| Crystal | Space group | System | Theory | Remark | Result |
|---|---|---|---|---|---|
| c-BN | - | Zn on the B site, charge state +1, 2 unpaired electrons | HSE06 | rough, as its spin state depends on the k-points | on-site force constant of Zn (softest direction) 22.6 eV/Å²; on-site force constant of Zn (intermediate direction) 22.6 eV/Å²; on-site force constant of Zn (stiffest direction) 33.1 eV/Å² |
| 4H-SiC | P63mc | Zn on C's site, 4H polytype, hexagonal (h) C site, charge +1, 3 unpaired electrons | r2SCAN | - | on-site force constant of Zn (softest direction) 15.9 eV/Å²; on-site force constant of Zn (intermediate direction) 16.6 eV/Å²; on-site force constant of Zn (stiffest direction) 16.6 eV/Å² |
| zinc-blende AlAs | F-43m | interstitial Zn, charge +2 | HSE06 | - | on-site force constant of Zn (in any direction) 5.5 eV/Å² |
| diamond (C) | - | zinc in an interstitial position (Zn_i), uncharged | PBEsol | from a small supercell, whose images affect the defect strongly | on-site force constant of Zn (softest direction) 32.0 eV/Å²; on-site force constant of Zn (intermediate direction) 32.4 eV/Å²; on-site force constant of Zn (stiffest direction) 54.1 eV/Å² |